compound & symmetry & method & remark & E_mix (ref. Pd2ZnSi2 and Ag2ZnSi2, both C2/m) [meV/atom] \\
\hline
AgPdSi2Zn & C2 & r²SCAN & doubtful & 6.628 \\